Simulation summary

compound	space group	method	result
Cs3Zn4Sb5O18	C2/m	HSE06	calculated E_g^dir 2.17 eV
BaMgS2	I-42d	HSEsol	calculated E_g^dir 3.76 eV; crystallographic density D_x 3.59 g/cm^3; decomposition energy (negative if stable) 128 meV/atom
CsPdH	Cmcm	HSE06	calculated E_g^dir 2.14 eV
LaThTaO6	Cmc21	HSE06	calculated E_g^dir 4.91 eV
Tl2AgI3	R-3	HSE06	calculated E_g^dir 3.29 eV
Sr3Sc2O5Br2	I4/mmm	r²SCAN0	calculated E_g^dir 7.19 eV; crystallographic density D_x 4.64 g/cm^3; decomposition energy (negative if stable) 4 meV/atom
NaLu2AuO4	P-3m1	HSE06	calculated E_g^dir 3.70 eV
BaCu2O2	I41/amd	r2SCAN	calculated E_g^dir 1.58 eV
RaLu2O4	Fd-3m	HSE06	calculated E_g^dir 4.34 eV; crystallographic density D_x 8.78 g/cm^3
K2Na13Bi5	I4/mmm	HSE06	calculated E_g^dir 0.25 eV
Ba2BeF6	I4/mmm	r²SCAN0	calculated E_g^dir 10.78 eV; crystallographic density D_x 5.40 g/cm^3
Li2LuScO4	I-4m2	PBE0	calculated E_g^dir 6.75 eV; crystallographic density D_x 5.58 g/cm^3